Q: What does r²SCAN broken-symmetry total energies give for NV⁻ in 3C-SiC with cap Ge+Ge at (0, +0.6, 0)% strain, 0.9% ¹³C and 4.7% ²⁹Si?
A: The singlet energy relative to the triplet is 0.15 eV.